DFT results

[Cu(C3H3N2)2]⁻ in aqueous solution, linear, singlet, ligand bound by 2 ring N; ligand, in any protonation state: imidazole | ωB97M-V/SMD//B3LYP-D4 with no outer waters | Wiberg bond order from Cu to the ligand's ring N 0.30
2×1-reconstructed Si(001), otherwise H-terminated, reaction PH3(g) → PH2* + H* (dissociative adsorption; PH2 goes to the Si atom and H to the Ge atom) at the two atoms of one dimer (bare Si and bare Ge), periodic surface cell, 2.36 nm² | transition-state theory on ωB97M-V//r2SCAN+rVV10 (remark: r2SCAN+rVV10 missed its lab check on barriers) | log10 of the rate constant of crossing the barrier in s⁻¹ (from the adsorbed state, 800 °C) 8.2 | log10 of the rate constant of crossing the barrier in s⁻¹ (from the adsorbed state, 1000 °C) 8.8
non-crystalline In–Ga–Zn oxide with [In]:[Ga]:[Zn] = 4:2:3, O atom (bonded to 2 In and 2 Zn; 3.82 Å from the defect) at interstitial H (charge +1; as a hydroxyl; nearest metals Zn at 2.4 Å, Zn at 2.5 Å, Ga at 2.6 Å, In at 2.7 Å and In at 2.8 Å) | HSE06 on r2SCAN geometries (remark: such values missed their lab check; a learned potential made the glass) | quadrupole coupling C_Q of ¹⁷O 3.16 MHz
non-crystalline In–Ga–Zn oxide with [In]:[Ga]:[Zn] = 5:1:6, H atom (of a hydroxyl; nearest O at 0.999 and 1.54 Å; its O has Zn at 2.05 Å (which has 4 O), Zn at 2.06 Å (5 O), In at 2.18 Å (6 O)) at interstitial H (charge -1; as a hydroxyl; nearest metals Zn at 2.4 Å, Zn at 2.5 Å, Zn at 2.5 Å, Ga at 2.7 Å and In at 2.8 Å) | HSE06 on r2SCAN geometries (remark: such values missed their lab check, which had only other elements; a learned potential made the glass; it may ionize in a larger cell; metals trap two of the electrons, and in HSE06 such forms are almost never as stable as charge +1; includes a lasting rearrangement of the glass) | quadrupole coupling C_Q of ²H 0.191 MHz | field-gradient asymmetry η 0.06
SnO2 (P42/mnm) doped on the Sn site at an atomic ratio W/(W+Sn) of 4.17% (1.1×10²¹ cm⁻³), periodic neutral impurities, r2SCAN lattice of the undoped host, spin-orbit coupling neglected | r²SCAN (remark: not checked against measurements; dopant states pin the Fermi level, so the carrier count is an estimate) | mean energy of the second-lowest majority-spin W d level in the conduction band (above the valence band edge) 3.09 eV | bottom of the second-lowest majority-spin W d level in the conduction band (above the valence band edge) 3.06 eV | top of the second-lowest majority-spin W d level in the conduction band (above the valence band edge) 3.12 eV | filling of the second-lowest majority-spin W d level in the conduction band 10 % | share on W of the second-lowest majority-spin W d level in the conduction band 69 %
monoclinic ZrO2 (space group P21/c), interstitial C, charge +3, spin 1/2, about C1 symmetry, nucleus: Zr with 7 O at 2.02 to 2.37 Å, 4.56 Å from the atom with the most spin | HSE06 (remark: this charge is never the stable one; the isotropic part is numerically unsure by about 3 MHz; the isotropic part lacks core polarization) | isotropic ⁹¹Zr hyperfine coupling a -7.85 MHz
am-InGaZnO4, O atom (bonded to 1 In and 2 Zn; 3.19 Å from the defect) at an O vacancy (charge +2; the missing O was bonded to 2 In and 2 Zn; nearest metals Zn at 2.2 Å, In at 2.4 Å, In at 2.4 Å, Ga at 3.0 Å and Zn at 3.5 Å) | LAK on r2SCAN geometries (remark: such values missed their lab check; a learned potential made the glass; includes a lasting rearrangement of the glass) | quadrupole coupling C_Q of ¹⁷O 5.63 MHz
cubic RuAl (space group Pm-3m), isolated [110] nanowire with a diameter of 1.52 nm, made, 58 atoms per unit cell, composition Al29Ru29, T = 300 K, transport along the wire axis | PBEsol on rescaled r2SCAN geometries (remark: not checked against measurements; functionals differ widely on its moments; the k-mesh may miscount a channel) | ballistic conductance 11.8 G₀ | ballistic conductance per cross-sectional area 0.504 ×10¹⁵ S/m² | ratio to the bulk's ballistic conductance per area 0.368 | ratio to the bulk's conductivity (at the same constant relaxation time) 0.147 | share of the ballistic conductance in the majority spin channel 47 %
gas-phase reaction CH2CHOH → C2H2 + H2O | r2SCAN-D4//PBE0-D3(BJ) (remark: not checked against measurements) | reaction enthalpy at 298 K 141.4 kJ/mol
cubic AuAl2 (space group Fm-3m), Cl_i, most stable site, Cl next to 4 Al and 1 Au, host Au displaced off the lattice sites, Cl taken from HCl with release of H2 | r²SCAN (remark: not checked against measurements) | solution energy (without zero-point energy) 3.21 eV | solution energy (with zero-point energy) 3.19 eV
gas-phase dissociative electron attachment e⁻ + InMe2(iPr) → InMe(iPr)⁻ + CH3 | ωB97M-V//ωB97X-D3(BJ) (remark: not checked against measurements) | thermochemical threshold energy at 0 K 1.42 eV
formation of IrH(CH3O)(acac) from Ir(acac) and CH3OH via gas-phase oxidative addition, acac: acetylacetonate | transition-state theory with Eckart tunneling on ωB97M-V//ωB97X-D3(BJ) (remark: this method missed its lab check on rates; in ωB97M-V at 300 °C it's limited by collisions, so only an upper bound; overstated, as the saddle lies below the reactants; may be far slower at low pressure) | log10 of the reaction probability per collision (100 °C, high-pressure limit) 0.0 | log10 of the reaction probability per collision (200 °C, high-pressure limit) 0.0 | log10 of the reaction probability per collision (300 °C, high-pressure limit) -0.1 | log10 of the reaction probability per collision (400 °C, high-pressure limit) -0.4
bare C54-phase TiSi2(001), surface Ti atom (bonded to 8 Si, and to F of the adsorbate; 2.1 Å below the adsorbate-free surface's top heavy atom) beside intact adsorbed MoF6, at a coverage of 0.64/nm² | RPBE ΔSCF on r2SCAN+rVV10 geometries (remark: its lab check passed, but had no case like this; the thin slab distorts; the surface is metastable, as it has a lower form; partly dissociated, with a bond stretched by over 18%; at best metastable, as a reacted form is lower; a bond of the surface opens) | core-level Ti 2p3/2 binding-energy shift (relative to the substrate's own line) 0.56 eV
Al(CH3CH(CH3)O)I on the Al-terminated Al3Ti(110) surface | rev-vdW-DF2 | net Bader charge on the adsorbate -0.70 e | work function change on adsorption (one adsorbate per 1.4 nm²) -0.21 eV | highest harmonic wavenumber of the adsorbate 3017 cm-1
interface-adjacent H interstitial at the coherent Al0.25Ga0.75N/GaN(0001) heterointerface, 2.5 Å into the Al0.25Ga0.75N from interface 1, the Ga face, (0001), of GaN against Al0.25Ga0.75N, bonded to 1 N at charge +1, bonded to 3 Ga at charge -1 | r²SCAN (remark: one site in one model; shallow levels aren't counted) | stable charge with the Fermi level at the VBM of GaN 1 e | stable charge with the Fermi level at the CBM of GaN -1 e
Ru adatom on W(110) | r2SCAN+rVV10 (remark: this method missed its lab check on metal adatoms) | adsorption energy from the free atom (negative if bound) -6.701 eV